Crystal	Space group	System	Method	Frequency below which heat is carried (50%) [cm-1]	Frequency below which heat is carried (90%) [cm-1]
GeO4Th	I41/amd, tetragonal	calculated at 600 K	r2SCAN	58	179